Simulation summary

According to LAK on r2SCAN geometries, a Zn atom (bonded to 3 O and 1 H; to 4 O without the defect; 1.73 Å from the defect) at an O vacancy holding one H (charge -1; as H on metal; the missing O was bonded to 1 In and 2 Zn; nearest metals Zn at 1.7 Å, Zn at 1.9 Å, In at 2.3 Å, Ga at 3.3 Å and Ga at 3.7 Å) in amorphous multicomponent oxide with In, Ga and Zn cations in a mole ratio of 1:2:1 (remark: such values missed their lab check; a learned potential made the glass; metals trap two of the electrons, and in HSE06 such forms are almost never as stable as charge +1) has a quadrupole coupling C_Q of ⁶⁷Zn of 18.0 MHz.

According to LDA + Kubo-Greenwood on PBEsol geometries, random substitution of tungsten by palladium in cubic W (space group Im-3m) (3.0 defects per 100 lattice sites, static lattice, directionally averaged) has a residual resistivity of 22.0 μΩ cm and a residual resistivity per defect concentration of 7.3 μΩ cm per % of sites.

At the r2SCAN on r2SCAN+rVV10 geometries level, an N atom (in C6H16HfN2; bonded to 2 C and Hf, and to Zr of the surface) of the adsorbed product of the step O-H* + O-Hf(NEtMe)3* → (O)2Hf(NEtMe)2* + HNEtMe (earlier: Hf(NEtMe)4 binds at O-H and loses NEtMe as HNEtMe) on hydroxyl-covered monoclinic ZrO2(-111) with a bridging OH density of 4.5 × 10¹⁴ cm⁻² (surface concentration Γ = 0.75 nm⁻²) (remark: the product may have lower forms) shows a Bader charge of N (ground state) of -1.29 e, a Bader charge of N (with the core hole, counting its charge) of -1.21 e and an adsorbate's gain of Bader electrons with the core hole (which overstates the charge transfer) of 0.25.

At the r²SCAN level, an O atom (bonded to 2 Ga and 1 Zn; 3.64 Å from the defect) at an O vacancy (charge +2; the missing O was bonded to 2 Ga and 1 Zn; nearest metals Ga at 2.0 Å, Ga at 2.4 Å, Zn at 2.9 Å, Ga at 3.0 Å and Zn at 3.7 Å) in amorphous ternary oxide containing gallium and zinc in a mole ratio of 2 to 1 (remark: such values missed their lab check; a learned potential made the glass; includes a lasting rearrangement of the glass) shows a quadrupole coupling C_Q of ¹⁷O of 3.21 MHz and a field-gradient asymmetry η of 0.81.

According to r2SCAN+rVV10, a top Sn atom (originally bonded to 5 O and 1 F) carrying 3 OiPr (the surface has 3 F fewer) on SnO2(110) (rutile, fluorinated, F coverage 9.3 nm⁻²) (1.29 nm² surface cell) (remark: a state may be metastable; sensitive to the slab's thickness) has a Bader charge of the Sn atom of 2.47 e, a total Bader charge of the ligands of -1.64 e, an outward displacement of the Sn atom of 1.44 Å, a length of the Sn atom's shortest bond to the surface of 2.14 Å and a number of the Sn atom's remaining bonds to the surface of 2.

At the r2SCAN with half a core hole level, a hydroxyl's O at interstitial H (charge +1) in amorphous multicomponent oxide with In, Ga and Zn cations in a mole ratio of 2:2:1 (remark: such values missed their lab check; a learned potential made the glass; some sites include a lasting rearrangement of the glass) shows a shift of the centroid of the O K-edge absorption (relative to the same atom without the defect, mean over 33 sites) of 1.36 eV, a shift of the centroid of the O K-edge absorption (relative to the same atom without the defect, lowest of 33 sites) of 1.04 eV, a shift of the centroid of the O K-edge absorption (relative to the same atom without the defect, highest of 33 sites) of 1.77 eV, a scatter (1σ) of the shift of the centroid of the O K-edge absorption (over 33 sites) of 0.19 eV and a shift of the centroid of the O K-edge absorption (relative to the same atom without the defect, mean over the 3 sites where it's bonded to 2 Ga) of 1.50 eV.

According to HISS, the (In_Si–O_i) defect complex in diamond cubic Si (net magnetization 1 μB (q = 0), 0 μB (q = -1)) (remark: the pair isn't bound at some charges; such values missed their lab check) has a vertical emission energy if radiative (electron capture at charge 0) of 0.52 eV, a vertical photoionization energy (electron release from charge -1) of 1.27 eV, a vertical emission energy if radiative (hole capture at charge -1) of 0.15 eV and a vertical photoionization energy (hole release from charge 0) of 0.90 eV.

At the harmonic transition-state theory on rev-vdW-DF2 level, the reaction chd* → cyclo[CH2CHCHCHCHCH]* + H* on Ir(111) precovered with 1.9 (EtCp) per nm² (1.61 nm² cell, chd: 1,3-cyclohexadiene) (remark: this method missed its lab check on clean surfaces' barriers; any barrier to entering the layer is left out; may be too fast, as any rise to the separated fragments isn't counted) shows a log10 of the reaction probability per collision from the gas (300 °C, if the layer doesn't block it) of 0.0.

According to r2SCAN+rVV10, the ligand transfer F* + AlCl(CH3)2 → Cl* + AlF(CH3)2, which hands Cl to a top Pb atom (originally bonded to 7 F) on β-PbF2(111) surface (1.35 nm² surface cell) (remark: not checked against measurements) has an energy of the most strongly bound state found (relative to the separated reactants) of -2.52 eV.

At the r2SCAN on HSE06 geometries level, the (S_P–V_P) defect complex in zinc-blende InP (charge state +1, total spin 1/2, approximate point group C1) (remark: this charge is never the stable one) shows a net spin on all the In atoms of 0.64 electrons, a net spin on all the P atoms of 0.34 electrons and a net spin on all the S atoms of 0.02 electrons.

At the r2SCAN+rVV10 level, an O atom (in ClMoO2; bonded to Mo, and to In of the surface; one of 2 alike) of the adsorbed product of the step MoO2Cl2 → MoO2Cl* + Cl* on clean InAs(110) slab (surface concentration Γ = 0.64 nm⁻²) (remark: the product may have lower forms) shows a bond length O-Mo of 1.72 Å, a bond length O-In (to the surface) of 2.42 Å and a height above the adsorbate-free surface's top heavy atom of 0.8 Å.

According to r2SCAN ΔSCF on r2SCAN+rVV10 geometries, a surface Zn atom (bonded to O and 2 F, and to N of the adsorbate; 0.1 Å below the adsorbate-free surface's top heavy atom) beside intact adsorbed SiMe3(NMe2) on fluorinated ZnO(10-10) surface of wurtzite, 11.9 F per nm² (surface concentration Γ = 0.75 nm⁻²) (remark: its lab check passed, but had no case like this; the surface is metastable, as it has a lower form; a bond of the surface opens) has a core-level Zn 2p3/2 binding-energy shift (relative to the substrate's own line) of 0.61 eV, an initial-state part of the Zn 2p3/2 shift (relative to the substrate's own line) of 0.05 eV and a final-state (screening) part of the Zn 2p3/2 shift (relative to the substrate's own line) of 0.56 eV.

According to dielectric-dependent r2SCAN hybrid on r2SCAN geometries, B_Si at the C core of the 30° Shockley partial dislocation in cubic SiC (space group F-43m) (Burgers vector 1/6⟨112⟩, line along ⟨110⟩, glide plane (111), core structure: glide set, with its core atoms paired along the line, one defect per 12.3 Å of line) (remark: the same calculation in r2SCAN missed its lab check in Si) has a binding energy to the dislocation (positive if they attract, charge -1) of 0.36 eV.

At the r²SCAN level, the Sb_Zn defect in sphalerite ZnTe (net magnetization 0 μB (q = +1), 1 μB (q = 0)) (remark: such energies were too low in their lab check) shows a vertical photoionization energy (electron release from charge 0) of 1.33 eV and a vertical emission energy if radiative (hole capture at charge 0) of 0.47 eV.

At the PBEsol on r2SCAN geometries level, Si migration by the vacancy mechanism in Mo3Al (space group Pm-3n) (starting from Si on Mo's site and a vacancy of Mo, whose lowest pair has Si moved to Al's site) (remark: not checked against measurements; an upper bound; activation energies built on it missed their lab check) shows a migration barrier (in all three dimensions) of 2.97 eV and a top of the highest hop in which the guest moves (above the lowest guest-vacancy pair) of 2.16 eV.

According to r2SCAN+rVV10 with HSE06 band edges, the Ca_Al defect in cubic ordered AlSb0.75As0.25 (space group P-43m) (ordered compound, μi set to the pure elements) (remark: not checked against measurements) has a formation energy with Fermi level in mid gap of 0.04 eV and a most stable charge with Fermi level in mid gap of -1 e.

At the RPBE//rev-vdW-DF2 level, the reaction Al(CH3CH(CH2)CH3)I* → AlI* + CH3CH(CH2)CH3* on Al/Cu-terminated θ-CuAl2(101) shows an activation barrier from the adsorbed reactant of 0.99 eV.

At the HSE06 on r2SCAN geometries level, an O atom (bonded to 3 Ga; 3.53 Å from the defect) at interstitial H (charge -1; as a hydroxyl; nearest metals Ga at 2.4 Å, Ga at 2.6 Å, Zn at 2.7 Å, Ga at 3.0 Å and Ga at 3.2 Å) in amorphous ternary oxide containing gallium and zinc in a mole ratio of 5 to 1 (remark: such values missed their lab check; a learned potential made the glass; metals trap two of the electrons; includes a lasting rearrangement of the glass) shows a quadrupole coupling C_Q of ¹⁷O of 7.20 MHz.

At the GGA-PBEsol level, Ru substituting for Co at the B20 CoSi(001)/O-terminated α-quartz SiO2(0001) coincidence interface (solute coverage 1 atom per 1.54 nm², 8:7 coincidence cell, 0° rotation, SiO2 strained 2.9% and 1.8%) (remark: not checked against measurements; an idealized interface, with no sites tried inside the SiO2; the partner has distorted; the host has moments that may be an artifact; the interface was relaxed in a higher electronic state) shows a segregation energy from a substitutional site in bulk CoSi (negative if bound) (most stable site) of -0.65 eV.

According to LAK on r2SCAN geometries, an O atom (bonded to 3 In and 1 Ga at 1.87 to 2.38 Å) in amorphous ternary oxide containing indium and gallium in a mole ratio of 3 to 1 (quenched sample no. 8, free of defects) (remark: such values missed their lab check; a learned potential made the glass) has a quadrupole coupling C_Q of ¹⁷O of 4.17 MHz.

At the LAK level, Si-substituted Zr site in an a-ZrO2 stack with TiN(001) electrodes on both sides and 5.2 more O per square nanometre (2.5 Å from the outermost atomic plane of the electrode at interface 1, coordinated by 1 N and 6 O, 8.6×10¹³ cm⁻²) (remark: one site in one model; includes a wider rearrangement of the stack; only its sign was checked against measurements) shows a shift of the electron barrier (positive if the effective work function rises) of -0.01 eV.

At the PBE0-D3(BJ)/SMD//B3LYP-D4 with no outer waters level, the aqueous equilibrium [VO(H2O)5]²⁺ + SO4²⁻ ⇌ [VO(SO4)(H2O)4] + H2O (ligand, in any protonation state: sulfate) (remark: the same calculation in ωB97M-V/SMD missed its lab check; the method's mean absolute error on like measurements is 10.0 log units) shows a log10 of the binding constant at 25 °C of 16.2.

At the r²SCAN level, the Re_Ti defect in rutile TiO2 (remark: the spin is unsure) shows a unpaired electrons (charge +3) of 0.0, a unpaired electrons (charge +2) of 1, a unpaired electrons (charge +1) of 2, a unpaired electrons (charge 0) of 3, a unpaired electrons (charge -1) of 2 and a local moment on the Re atom (charge +2, in its PAW sphere) of 0.80 μB.

At the r²SCAN level, V_O defect in amorphous InGaZnO4 (64 sampled electron trap sites, EF at the CBM) (remark: a learned potential made the glass; not checked against measurements) shows a share of sites whose stable charge is 0 of 14 %.